AlAs (space group F-43m), recoiling As atom, bonded to 4 Al, 144-atom cell at 0 K, kicked along [0.17 -1 0.01], 48° from pointing at a bonded neighbour, on a line that passes 1.6 Å from the Al atom 4.4 Å ahead, one trajectory after a recoil of 17.2 eV by r2SCAN molecular dynamics → kinetic energy of the primary knock-on atom at 6.41 fs 16.25 eV, kinetic energy of the primary knock-on atom at 8.15 fs 15.71 eV, kinetic energy of the primary knock-on atom at 11.72 fs 14.43 eV, kinetic energy of the primary knock-on atom at 19.39 fs 11.78 eV, kinetic energy of the primary knock-on atom at 27.86 fs 9.73 eV, kinetic energy of the primary knock-on atom at 39.62 fs 7.94 eV
GaSb (space group F-43m), recoiling Ga atom, bonded to 4 Sb, 144-atom cell at 0 K, kicked about 3° off [111], 3° from pointing at a bonded neighbour, on a line that passes 0.1 Å from the Sb atom 2.6 Å ahead, one trajectory after a recoil of 14.3 eV by r2SCAN molecular dynamics (remark: the pseudopotentials are a few % off in the closest collision) → kinetic energy of the primary knock-on atom at 58.69 fs 2.13 eV, kinetic energy of the primary knock-on atom at 86.17 fs 1.76 eV, kinetic energy of the primary knock-on atom at 134.44 fs 1.19 eV, kinetic energy of the primary knock-on atom at 193.45 fs 0.61 eV, kinetic energy of the primary knock-on atom at 290.95 fs 0.34 eV, kinetic energy of the primary knock-on atom at 434.54 fs 1.86 eV